At the LDA level, O-deficient orthorhombic Pca2_1 Hf0.5Zr0.5O2 with uncompensated vacancies on 1.56% of the O sites (stress-free, one quasi-random Hf16Zr16O63 cell, uniform polarization reversal through the tetragonal structure) (remark: not checked against measurements) shows a polarisation switching barrier of 56.5 meV per formula unit, an E_reversed − E_initial (dopants fixed in place) of -0.3 meV per formula unit and a Psp (half the switching charge along c) of 57.7 μC cm⁻².

At the LDA level, Pca2₁ ZrO2 with 6.25% Ti on the cation sites ((001) film at -2% biaxial strain, one quasi-random Zr30Ti2O64 cell, uniform polarization reversal through the tetragonal structure) (remark: not checked against measurements) shows a polarisation switching barrier of 41.8 meV per formula unit, an E_reversed − E_initial (dopants fixed in place) of 2.6 meV per formula unit and a Psp (half the switching charge along c) of 63.2 μC cm⁻².

At the HSE06 on r2SCAN+rVV10 geometries level, Pca2₁ ZrO2 with 3.12% Y on cation sites and 1.56% F on anion sites (stress-free, one quasi-random Zr31YO63F cell, uniform polarization reversal with the polar and spacer layers swapping roles) (remark: not checked against measurements) shows a polarisation switching barrier of 46.7 meV per formula unit.

At the r2SCAN+rVV10 level, polar orthorhombic (Pca21) Hf0.5Zr0.5O2 with Sc on 6.25% of the cation sites and compensating vacancies on 1.56% of the O sites ((001) film at +1% biaxial strain, one quasi-random Hf15Zr15Sc2O63 cell, lowest unconstrained path found for polarization reversal in 32 formula units) (remark: not checked against measurements; the path passes a structure below both polar states) shows a polarisation switching barrier of 27.8 meV per formula unit.

According to HSE06 on r2SCAN+rVV10 geometries, wz-GaN with a cation-site In concentration of 33.3% ((0001) film at -2% biaxial strain, one quasi-random Ga32In16N48 cell, uniform polarization reversal through the layered hexagonal structure) (remark: not checked against measurements) has a polarisation switching barrier of 596.4 meV per formula unit.

According to r2SCAN, layer-ordered wurtzite AlN with La on 16.7% of cation sites, filling one basal plane after the next adjacent one (stress-free, Al40La8N48 cell, uniform polarization reversal through the layered hexagonal structure) (remark: not checked against measurements) has a polarisation switching barrier of 391.6 meV per formula unit, an E_reversed − E_initial (dopants fixed in place) of 0.1 meV per formula unit and a Psp (half the switching charge along c) of 120.7 μC cm⁻².

At the PBEsol level, polar orthorhombic (Pca21) Hf0.75Zr0.25O2 (stress-free, one quasi-random Hf24Zr8O64 cell, lowest unconstrained path found for polarization reversal in 32 formula units) (remark: not checked against measurements) shows a polarisation switching barrier of 58.1 meV per formula unit.

According to PBEsol, Mg-Ti co-doped wurtzite AlN with 12.5% Mg and 12.5% Ti on the cation sites (stress-free, one quasi-random Al36Mg6Ti6N48 cell, uniform polarization reversal through the layered hexagonal structure) (remark: not checked against measurements) has a polarisation switching barrier of 85.0 meV per formula unit, an E_reversed − E_initial (dopants fixed in place) of -3.3 meV per formula unit and a Psp (half the switching charge along c) of 124.9 μC cm⁻².

At the r2SCAN level, polar orthorhombic (Pca21) Hf0.5Zr0.5O2 with La on 3.12% of the cation sites, Al on 3.12% of the cation sites and compensating vacancies on 1.56% of the O sites (stress-free, one quasi-random Hf15Zr15LaAlO63 cell, uniform polarization reversal through the tetragonal structure) (remark: not checked against measurements; the tetragonal structure is distorted) shows a polarisation switching barrier of 40.9 meV per formula unit, an E_reversed − E_initial (dopants fixed in place) of 21.3 meV per formula unit and a Psp (half the switching charge along c) of 45.5 μC cm⁻².

At the r2SCAN level, Pca2₁ ZrO2 with 6.25% Ge on the cation sites ((001) film at -1% biaxial strain, one quasi-random Zr30Ge2O64 cell, lowest unconstrained path found for polarization reversal in 32 formula units) (remark: not checked against measurements; the path passes a structure below both polar states) shows a polarisation switching barrier of 6.4 meV per formula unit.

According to HSE06 on r2SCAN+rVV10 geometries, polar orthorhombic Hf0.5Zr0.5O2 (space group Pca2_1) with 12.5% of the cations replaced by Y and 12.5% by Ta (stress-free, one quasi-random Hf12Zr12Y4Ta4O64 cell, uniform polarization reversal with the polar and spacer layers swapping roles) (remark: not checked against measurements; may be too low, as this method's own top may lie elsewhere; another path to the same state is lower) has a polarisation switching barrier of 25.6 meV per formula unit.

At the LDA level, wz-Al0.75Sc0.25N with a cation-site La concentration of 16.7% (stress-free, one quasi-random Al28Sc12La8N48 cell, uniform polarization reversal through the layered hexagonal structure) (remark: not checked against measurements) shows a polarisation switching barrier of 138.4 meV per formula unit, an E_reversed − E_initial (dopants fixed in place) of -6.6 meV per formula unit and a Psp (half the switching charge along c) of 104.0 μC cm⁻².